HSE06+D3(BJ) gives a neutral Sb vacancy defect (site 1 of 2) in trigonal MgSb$_{4}$Te$_{7}$ [#164] (48-atom cell, from the pure elements) (remark: doubtful: it includes the strain energy of another functional's geometry) a defect formation energy of 2.80 eV.